Calculated properties

[DFT (PBEsol)] (0001)-oriented β-Si₃N₄ with 6.0 NH₂ and 6.0 NH surface species per nm², band of the antisymmetric N-H stretch of NH2 bonded to Si (one mode per cell) at the reacting site after the step Ru(dmbd)(CO)3 → Ru(dmbd)(CO)2* + CO (dmbd = 2,3-dimethylbutadiene), 1.5 nm² per periodic cell (remark: the product may have lower forms): bond length averaged over the stretching bonds = 1.024 Å
[DFT (PBEsol)] α-cristobalite SiO₂(101) with a single-silanol density of 4.9 nm⁻², band of the Si-O stretch of O bonded to Si and W (mixed with the W-O stretch of O bonded to Si and W; one mode per cell) at the reacting site after the step O-SiMe3* + WF6 → O-WF5* + SiMe3F (earlier: SiMe3(NMe2) binds at O-H and loses NMe2 as HNMe2), 1.6 nm² per periodic cell (remark: the product may have lower forms): bond length averaged over the stretching bonds = 1.669 Å